Simulation summary

## gallium zinc oxide (amorphous, 1 Ga per 2 Zn), O atom (bonded to 1 Ga and 2 Zn; to 1 Ga and 3 Zn without the defect; 2.76 Å from the defect) at an O vacancy (charge +2; the missing O was bonded to 4 Zn; nearest metals Zn at 2.4 Å, Zn at 2.5 Å, Zn at 2.7 Å, Zn at 2.8 Å and Zn at 3.2 Å)
LAK on r2SCAN geometries results
remark: such values missed their lab check; a learned potential made the glass
quadrupole coupling C_Q of ¹⁷O: 5.06 MHz

## amorphous In-Ga oxide (In:Ga = 1:2), O atom (bonded to 1 In and 2 Ga at 1.85 to 2.08 Å), defect-free, quenched sample 5
LAK on r2SCAN geometries results
remark: such values missed their lab check; a learned potential made the glass
quadrupole coupling C_Q of ¹⁷O: 4.47 MHz

## amorphous mixed oxide of indium, gallium and zinc in the atomic proportions 1:1:2, O atom (neighbours Ga at 1.85 Å (which has 4 O), Zn at 1.90 Å (4 O), Ga at 1.93 Å (3 O); 3.07 Å from the defect) at an O vacancy (charge 0; the missing O was bonded to 1 Ga and 2 Zn; nearest metals Zn at 1.6 Å, Ga at 1.6 Å, Zn at 2.1 Å, Zn at 3.3 Å and Ga at 3.3 Å)
LAK on r2SCAN geometries results
remark: such values missed their lab check; a learned potential made the glass; includes a lasting rearrangement of the glass
quadrupole coupling C_Q of ¹⁷O: 4.68 MHz
field-gradient asymmetry η: 0.27

## amorphous mixed oxide of indium, gallium and zinc in the atomic proportions 2:3:1, O atom (bonded to 3 In and 1 Zn at 1.94 to 2.29 Å), defect-free, melt-quenched sample 3
r2SCAN with semicore states results
remark: such values missed their lab check; a learned potential made the glass
quadrupole coupling C_Q of ¹⁷O: 3.89 MHz

## amorphous In-Ga-Zn oxide (In:Ga:Zn = 2:1:2), O atom (bonded to 1 In and 2 Ga; 2.78 Å from the defect) at an O vacancy holding one H (charge +1; as H on metal; the missing O was bonded to 2 Ga and 1 Zn; nearest metals Ga at 1.7 Å, Zn at 2.1 Å, Ga at 2.8 Å, Zn at 2.9 Å and In at 3.4 Å)
LAK on r2SCAN geometries results
remark: such values missed their lab check; a learned potential made the glass; includes a lasting rearrangement of the glass
quadrupole coupling C_Q of ¹⁷O: 5.60 MHz

## amorphous mixed oxide of indium, gallium and zinc in the atomic proportions 1:4:1, O atom (bonded to 1 In, 1 Ga and 1 Zn; 3.92 Å from the defect) at an O vacancy (charge 0; the missing O was bonded to 1 In, 1 Ga and 1 Zn; nearest metals In at 2.3 Å, Zn at 2.3 Å, Ga at 2.6 Å, Ga at 2.6 Å and Zn at 3.2 Å)
r2SCAN results
remark: such values missed their lab check; a learned potential made the glass; it may ionize in a larger cell; includes a lasting rearrangement of the glass
quadrupole coupling C_Q of ¹⁷O: -4.78 MHz
field-gradient asymmetry η: 0.67

## amorphous In-Zn oxide (In:Zn = 1:3), O atom (bonded to 3 In and 2 Zn at 1.96 to 2.37 Å), defect-free, quenched sample 5
LAK on r2SCAN geometries results
remark: such values missed their lab check; a learned potential made the glass; the sign means little, as η is near 1
quadrupole coupling C_Q of ¹⁷O: -2.70 MHz

## amorphous mixed oxide of indium, gallium and zinc in the atomic proportions 1:3:6, O atom (of a hydroxyl; neighbours Zn at 1.95 Å (which has 3 O), Zn at 2.00 Å (4 O), Zn at 2.22 Å (5 O); H at 0.976 Å; 0.98 Å from the defect) at interstitial H (charge -1; as a hydroxyl; nearest metals Zn at 2.4 Å, Ga at 2.4 Å, Zn at 2.5 Å, Zn at 2.6 Å and Ga at 2.6 Å)
r2SCAN results
remark: such values missed their lab check; a learned potential made the glass; metals trap two of the electrons, and in HSE06 such forms are almost never as stable as charge +1; includes a lasting rearrangement of the glass
quadrupole coupling C_Q of ¹⁷O: -5.73 MHz
field-gradient asymmetry η: 0.24

## amorphous mixed oxide of indium, gallium and zinc in the atomic proportions 3:2:1, O atom (bonded to 1 In, 1 Ga and 1 Zn; 3.77 Å from the defect) at an O vacancy (charge +2; the missing O was bonded to 1 In, 1 Ga and 1 Zn; nearest metals Ga at 2.1 Å, Zn at 2.1 Å, In at 2.2 Å, Ga at 3.1 Å and Ga at 3.3 Å)
r2SCAN results
remark: such values missed their lab check; a learned potential made the glass
quadrupole coupling C_Q of ¹⁷O: 5.15 MHz
field-gradient asymmetry η: 0.77

## amorphous Ga₂O₃ (a-Ga₂O₃), O atom (bonded to 3 Ga; 3.69 Å from the defect) at interstitial H (charge -1; as a hydroxyl; nearest metals Ga at 2.4 Å, Ga at 2.6 Å, Ga at 2.6 Å, Ga at 2.7 Å and Ga at 2.8 Å)
HSE06 on r2SCAN geometries results
remark: such values missed their lab check; a learned potential made the glass; metals trap two of the electrons; includes a lasting rearrangement of the glass
quadrupole coupling C_Q of ¹⁷O: 5.58 MHz

## indium zinc oxide (amorphous, 2 In per 1 Zn), O atom (bonded to 3 In; 2.75 Å from the defect) at an O vacancy holding one H (charge -1; as H on metal; the missing O was bonded to 3 In; nearest metals In at 1.7 Å, In at 2.3 Å, In at 2.5 Å, In at 3.0 Å and In at 3.0 Å)
r2SCAN results
remark: such values missed their lab check; a learned potential made the glass; the structure isn't a minimum in HSE06; it may ionize in a larger cell; metals trap two of the electrons, and in HSE06 such forms are almost never as stable as charge +1
quadrupole coupling C_Q of ¹⁷O: 5.34 MHz
field-gradient asymmetry η: 0.13

## amorphous In-Ga oxide (In:Ga = 3:1), O atom (bonded to 3 In at 2.11 to 2.14 Å), defect-free, quenched sample 5
r2SCAN with semicore states results
remark: such values missed their lab check; a learned potential made the glass
quadrupole coupling C_Q of ¹⁷O: 4.22 MHz

## amorphous In-Ga oxide (In:Ga = 1:1), O atom (bonded to 3 In and 1 Ga; 3.12 Å from the defect) at interstitial H (charge +1; as a hydroxyl; nearest metals Ga at 2.4 Å, Ga at 2.5 Å, In at 2.6 Å, In at 2.6 Å and In at 2.7 Å)
r2SCAN results
remark: such values missed their lab check; a learned potential made the glass
quadrupole coupling C_Q of ¹⁷O: -3.18 MHz
field-gradient asymmetry η: 0.64

## gallium zinc oxide (amorphous, 1 Ga per 1 Zn), O atom (bonded to 2 Ga and 1 Zn; 3.19 Å from the defect) at interstitial H (charge +1; as a hydroxyl; nearest metals Zn at 2.4 Å, Ga at 2.4 Å, Zn at 2.4 Å, Ga at 2.6 Å and Zn at 3.0 Å)
LAK on r2SCAN geometries results
remark: such values missed their lab check; a learned potential made the glass
quadrupole coupling C_Q of ¹⁷O: 4.34 MHz

## indium gallium oxide (amorphous, 1 In per 5 Ga), O atom (bonded to 1 In and 2 Ga; 3.87 Å from the defect) at an O vacancy (charge 0; the missing O was bonded to 3 Ga; nearest metals Ga at 1.4 Å, Ga at 1.6 Å, Ga at 2.8 Å, Ga at 3.2 Å and Ga at 3.4 Å)
LAK on r2SCAN geometries results
remark: such values missed their lab check; a learned potential made the glass; the sign means little, as η is near 1
quadrupole coupling C_Q of ¹⁷O: 3.98 MHz

## amorphous InGaZnO4 of low density (5.24 g/cm³), O atom (bonded to 1 Ga and 2 Zn; 2.70 Å from the defect) at an O vacancy (charge +2; the missing O was bonded to 1 In and 2 Ga; nearest metals Ga at 2.0 Å, In at 2.6 Å, Zn at 2.8 Å, Ga at 2.8 Å and Ga at 3.2 Å)
r2SCAN results
remark: such values missed their lab check; a learned potential made the glass; includes a lasting rearrangement of the glass
quadrupole coupling C_Q of ¹⁷O: 5.21 MHz
field-gradient asymmetry η: 0.32

## indium gallium oxide (amorphous, 2 In per 1 Ga), O atom (bonded to 2 In and 1 Ga; 3.97 Å from the defect) at an O vacancy (charge 0; the missing O was bonded to 4 In; nearest metals In at 1.8 Å, In at 2.1 Å, In at 2.3 Å, In at 2.7 Å and Ga at 3.7 Å)
HSE06 on r2SCAN geometries results
remark: such values missed their lab check; a learned potential made the glass
quadrupole coupling C_Q of ¹⁷O: 5.43 MHz

## amorphous mixed oxide of indium, gallium and zinc in the atomic proportions 5:1:6, O atom (bonded to 2 In and 2 Zn; 3.10 Å from the defect) at interstitial H (charge -1; as H on metal; nearest metals Zn at 1.7 Å, In at 1.9 Å, Zn at 2.2 Å, Zn at 3.3 Å and In at 3.5 Å)
r2SCAN results
remark: such values missed their lab check; a learned potential made the glass; usually not the lowest form at this charge; the sign means little, as η is near 1
quadrupole coupling C_Q of ¹⁷O: -2.82 MHz
field-gradient asymmetry η: 0.96

## amorphous mixed oxide of indium, gallium and zinc in the atomic proportions 1:2:1, O atom (bonded to 1 In and 3 Zn; 3.61 Å from the defect) at an O vacancy holding two H (charge 0; as two H on metals; the missing O was bonded to 2 Ga and 1 Zn; nearest metals Ga at 1.7 Å, Zn at 2.6 Å, Ga at 2.6 Å, Ga at 3.1 Å and Ga at 3.1 Å)
HSE06 on r2SCAN geometries results
remark: such values missed their lab check; a learned potential made the glass; includes a lasting rearrangement of the glass
quadrupole coupling C_Q of ¹⁷O: -2.26 MHz

## amorphous In-Ga-Zn oxide (In:Ga:Zn = 3:1:1), O atom (bonded to 2 In, 1 Ga and 1 Zn at 1.93 to 2.34 Å), defect-free, quenched sample 7
LAK on r2SCAN geometries results
remark: such values missed their lab check; a learned potential made the glass
quadrupole coupling C_Q of ¹⁷O: 2.31 MHz

## indium zinc oxide (amorphous, 1 In per 1 Zn), O atom (bonded to 1 In and 2 Zn; 3.20 Å from the defect) at interstitial H (charge -1; as H on metal; nearest metals Zn at 1.6 Å, Zn at 1.7 Å, In at 3.3 Å, Zn at 3.5 Å and In at 3.6 Å)
r2SCAN results
remark: such values missed their lab check; a learned potential made the glass; usually not the lowest form at this charge
quadrupole coupling C_Q of ¹⁷O: 5.08 MHz
field-gradient asymmetry η: 0.46

## amorphous In₂O₃ (a-In₂O₃), O atom (bonded to 3 In; 2.36 Å from the defect) at interstitial H (charge +1; as a hydroxyl; nearest metals In at 2.5 Å, In at 2.6 Å, In at 2.6 Å, In at 3.0 Å and In at 3.4 Å)
r2SCAN results
remark: such values missed their lab check; a learned potential made the glass; the sign means little, as η is near 1
quadrupole coupling C_Q of ¹⁷O: 4.66 MHz
field-gradient asymmetry η: 0.96

## amorphous Ga-Zn oxide (Ga:Zn = 2:1), O atom (bonded to 2 Ga and 1 Zn; 2.77 Å from the defect) at interstitial H (charge -1; as a hydroxyl; nearest metals Zn at 2.3 Å, Ga at 2.4 Å, Zn at 2.9 Å, Ga at 2.9 Å and Ga at 3.1 Å)
HSE06 on r2SCAN geometries results
remark: such values missed their lab check; a learned potential made the glass; metals trap two of the electrons; includes a lasting rearrangement of the glass
quadrupole coupling C_Q of ¹⁷O: 5.23 MHz

## indium zinc oxide (amorphous, 1 In per 5 Zn), O atom (bonded to 1 In and 3 Zn; 3.81 Å from the defect) at interstitial H (charge -1; as H on metal; nearest metals Zn at 1.6 Å, Zn at 1.6 Å, Zn at 2.6 Å, Zn at 2.7 Å and Zn at 2.9 Å)
r2SCAN results
remark: such values missed their lab check; a learned potential made the glass; the structure isn't a minimum in HSE06; usually not the lowest form at this charge; includes a lasting rearrangement of the glass
quadrupole coupling C_Q of ¹⁷O: -1.64 MHz
field-gradient asymmetry η: 0.69